Compound, Space group, Case, Method, Remark, Result
inverse Heusler Mn2RuSn, F-43m, "(111) biaxial strain, ε = -1.5%", GGA-PBEsol, doubtful, DOS near EF (about ±0.2 eV) 0.512 states/eV per atom; average Fermi velocity 1.974 10⁵ m/s; spin polarization ratio near the Fermi energy 90.11 %; maximum spin magnetic moment on a single atom 3.084 Bohr magnetons; strain energy 7.789 meV atom⁻¹; average in-plane stress (tensile positive) -6.127 GPa
ordered Ge0.1Sn0.9, R3m, -, mBEEF, -, DOS near EF (about ±0.2 eV) 0.057 states/eV per atom
LaCu2Zn2B, P4/mmm, -, AM05, -, DOS near EF (about ±0.2 eV) 0.573 states/eV per atom
niobium arsenide (NbAs), P4/nmm, lattice fixed to that of HfAs, GGA-PBEsol, -, DOS near EF (about ±0.2 eV) 0.785 states/eV per atom; average Fermi velocity 4.253 10⁵ m/s; directionally averaged bare plasma frequency 5.411 eV; in-plane Drude plasma frequency 6.218 eV; intraband plasma frequency ωp (E ∥ c) 3.240 eV; directionally averaged resistivity–mean free path product 8.544 10⁻¹⁶ Ω m²
BaMgGa, P4/nmm, lattice fixed to that of BaMgSi, WC, -, DOS near EF (about ±0.2 eV) 0.747 states/eV per atom
ZrCu3, P63/mmc, -, r²SCAN, -, DOS near EF (about ±0.2 eV) 0.703 states/eV per atom
Ni2AuSn, Cmcm, -, DFT-LDA, -, DOS near EF (about ±0.2 eV) 0.551 states/eV per atom
WNbGeSi3, Cm, -, r²SCAN, -, DOS near EF (about ±0.2 eV) 0.243 states/eV per atom; directionally averaged bare plasma frequency 4.187 eV; directionally averaged resistivity–mean free path product 18.38 10⁻¹⁶ Ω m²
Zr3S5Te, P3m1, +3% uniaxial strain parallel to [11-20], HSE06+D3(BJ), -, DOS near EF (about ±0.2 eV) 0.136 states/eV per atom; strain energy 7.527 meV atom⁻¹; uniaxial normal stress (compression negative) 3.504 GPa
Sc2TaNbGe2, P-4m2, -, rev-vdW-DF2, -, DOS near EF (about ±0.2 eV) 0.962 states/eV per atom
SnMoS4, Cm, "+4.5% biaxial strain in the (100) plane, other dimensions held", rVV10, -, DOS near EF (about ±0.2 eV) 0.391 states/eV per atom; strain energy 28.88 meV atom⁻¹; average in-plane stress (tensile positive) 4.170 GPa
LaYSbTe, R3m, -, GGA-PBEsol, -, DOS near EF (about ±0.2 eV) 0.421 states/eV per atom; average Fermi velocity 6.244 10⁵ m/s; Hill-averaged shear modulus GH 33.04 GPa; aggregate Young's modulus Y (VRH) 84.32 GPa; stiffness matrix element C11 105.9 GPa; stiffness matrix element C12 32.47 GPa
1T-platinum ditelluride, -, +0.5% uniaxial strain parallel to [11-20], optB86b-vdW, -, DOS near EF (about ±0.2 eV) 0.429 states/eV per atom; average Fermi velocity 5.672 10⁵ m/s; strain energy 0.173 meV atom⁻¹; uniaxial normal stress (compression negative) 0.536 GPa
TaCu, P-6m2, lattice fixed to that of TaAl, GGA-PBEsol, -, DOS near EF (about ±0.2 eV) 0.667 states/eV per atom; average Fermi velocity 4.042 10⁵ m/s; directionally averaged bare plasma frequency 4.482 eV; in-plane Drude plasma frequency 4.548 eV; intraband plasma frequency ωp (E ∥ c) 4.346 eV; directionally averaged resistivity–mean free path product 11.65 10⁻¹⁶ Ω m²
HfCuSn, F-43m, on the lattice of HfIrSn, r²SCAN, -, DOS near EF (about ±0.2 eV) 0.510 states/eV per atom; average Fermi velocity 5.659 10⁵ m/s; directionally averaged bare plasma frequency 4.542 eV; directionally averaged resistivity–mean free path product 13.69 10⁻¹⁶ Ω m²
WPd3, P63/mmc, -, HSE, -, DOS near EF (about ±0.2 eV) 0.559 states/eV per atom; Hill-averaged shear modulus GH 91.36 GPa; aggregate Young's modulus Y (VRH) 243.7 GPa; stiffness matrix element C11 383.2 GPa; stiffness matrix element C12 203.6 GPa; stiffness matrix element C13 147.6 GPa
TaWCr2, Fm-3m, -, DFT-LDA, -, DOS near EF (about ±0.2 eV) 0.590 states/eV per atom; average Fermi velocity 5.351 10⁵ m/s; Hill-averaged shear modulus GH 113.5 GPa; aggregate Young's modulus Y (VRH) 300.7 GPa; stiffness matrix element C11 509.3 GPa; stiffness matrix element C12 173.3 GPa
Sr2CuGe, R3m, -, LAK, -, DOS near EF (about ±0.2 eV) 0.611 states/eV per atom; average Fermi velocity 3.662 10⁵ m/s
Nb3VSn2, Amm2, -, optB88-vdW, -, DOS near EF (about ±0.2 eV) 0.543 states/eV per atom
LaCo2Si2, I4/mmm, lattice fixed to that of LaOs2Si2, WC, -, DOS near EF (about ±0.2 eV) 0.763 states/eV per atom; spin polarization ratio near the Fermi energy 22.77 %; maximum spin magnetic moment on a single atom 0.554 Bohr magnetons
Fe6ZnGe, P4/mmm, -, r2SCAN+rVV10, -, DOS near EF (about ±0.2 eV) 0.377 states/eV per atom; spin polarization ratio near the Fermi energy -46.39 %; maximum spin magnetic moment on a single atom 2.677 Bohr magnetons
TiAu2, I4/mmm, -, MS1, -, DOS near EF (about ±0.2 eV) 0.433 states/eV per atom; average Fermi velocity 3.198 10⁵ m/s; spin polarization ratio near the Fermi energy 47.22 %; maximum spin magnetic moment on a single atom 0.378 Bohr magnetons
CaF2-type nickel disilicide, -, "(110) biaxial strain, ε = +1.5%", HISS, -, DOS near EF (about ±0.2 eV) 0.226 states/eV per atom; average Fermi velocity 7.667 10⁵ m/s; strain energy 3.978 meV atom⁻¹; average in-plane stress (tensile positive) 4.115 GPa
HfN, P-62m, -, GGA-PBEsol, -, DOS near EF (about ±0.2 eV) 0.631 states/eV per atom
Ir2Au, Fd-3m, -, r²SCAN, -, DOS near EF (about ±0.2 eV) 1.039 states/eV per atom; spin polarization ratio near the Fermi energy -53.35 %; maximum spin magnetic moment on a single atom 0.683 Bohr magnetons; directionally averaged bare plasma frequency 5.255 eV; directionally averaged resistivity–mean free path product 9.800 10⁻¹⁶ Ω m²
ordered ZrSe1.5Te0.5, P3m1, lattice fixed to that of Pt2Se3Te, vdW-DF-cx, -, DOS near EF (about ±0.2 eV) 0.290 states/eV per atom
Hf3BN2, Immm, -, GGA-PBEsol, -, DOS near EF (about ±0.2 eV) 0.237 states/eV per atom
BaEu3Zn2, P4mm, -, HSE, -, DOS near EF (about ±0.2 eV) 0.730 states/eV per atom; spin polarization ratio near the Fermi energy -8.50 %; Hill-averaged shear modulus GH 13.58 GPa; aggregate Young's modulus Y (VRH) 32.29 GPa; stiffness matrix element C11 38.91 GPa; stiffness matrix element C12 7.19 GPa
BaAg2Sn2, I4/mmm, "(100) biaxial strain, ε = -1.5%", r²SCAN, -, DOS near EF (about ±0.2 eV) 0.356 states/eV per atom; strain energy 4.486 meV atom⁻¹; average in-plane stress (tensile positive) -1.801 GPa
ZrCu2Hg, Fm-3m, lattice fixed to that of ZrCu2Zn, HSE12, -, DOS near EF (about ±0.2 eV) 0.225 states/eV per atom; average Fermi velocity 7.481 10⁵ m/s
Ta2Nb2CN, P3m1, "(0001) biaxial strain, ε = -2%", r²SCAN, -, DOS near EF (about ±0.2 eV) 0.404 states/eV per atom; strain energy 16.81 meV atom⁻¹; average in-plane stress (tensile positive) -10.02 GPa
ScCo3B2, P6/mmm, -, TM, -, DOS near EF (about ±0.2 eV) 0.531 states/eV per atom